Calculated properties

crystal & space group & observed & functional & E_f [eV atom⁻¹] \\
\hline
Cs2KInBr6 & Fm-3m & - & r2SCAN+rVV10 & -1.7 \\
SiC & #39 & SiC (phase not stated): formation enthalpy = -65.3 kJ/mol, or -0.338 eV/atom (298 K) & PBE & 0.0 \\
P2BrCl7 & #4 & - & r2SCAN+D4 & -0.7 \\
BaRh2Sb2 & #139 & - & r2SCAN+rVV10 & -0.8 \\
WReOs2B2 & #156 & - & r²SCAN & -0.2 \\
ScTeCl & #59 & - & PBE & -1.6 \\
Rb3As & #194 & - & r2SCAN+rVV10 & -0.4 \\
NaY5S8 & #82 & - & r²SCAN & -2.3 \\
Rb2NaSbCl6 & #225 & - & r2SCAN+rVV10 & -1.8 \\
Li8Fe3N6 & #9 & - & r²SCAN & -0.5 \\
Mn2SeS & #26 & - & HSE06 & -1.1 \\
Ag5PTe4 & #36 & - & r2SCAN+rVV10 & 0.0 \\
NiCoPS3 & #31 & - & r2SCAN+rVV10 & -0.5 \\
Ag3ZrF10 & #164 & - & r²SCAN & -2.1 \\
Y3FeC & #63 & - & PBE & 0.0 \\
CaTaO2N & #2 & - & HSE06 & -2.5 \\
Ca2FeOsO6 & #11 & - & r²SCAN & -2.2 \\
LaOI & P4/nmm & - & r²SCAN & -3.1 \\
YRhIn & P-62m & - & r²SCAN & -0.8 \\
Fe2IrTcO8 & #2 & - & r²SCAN & -1.4 \\
MnRuO4 & #109 & - & r2SCAN+U & -1.6 \\
ScMgGe & I4/mmm & - & r²SCAN & -0.6 \\
Pa3UN6 & #10 & - & PBE & -1.6 \\
(Br2)(Cl2)(ICl3) & #1 & - & HSE06+D3 & -0.1 \\